First-principles data

[DFT-HSE06] wurtzite AlAs (P63mc): computed band gap Eg = 2.4 eV [experimental value: AlAs (cubic, F-43m): band gap 2.16 eV (indirect)]
[DFT (LDA)] CdI2-type MgI2 (P-3m1): computed band gap Eg = 3.3 eV
[PBE+D3] trigonal Mg3As2 (trimagnesium diarsenide) (P-3m1), with the lattice vectors of Mg3Sb2 (remark: doubtful: the gap is so narrow that the bands may be crossed or inverted): computed band gap Eg = 0.1 eV [experimental value: unstrained Mg3As2 (cubic, Ia-3): band gap 2.6 eV]
[DFT-PBE] trigonal YGaAl2N4 (P3m1), -3% strain along the [0001] axis, no transverse cell relaxation: computed band gap Eg = 2.1 eV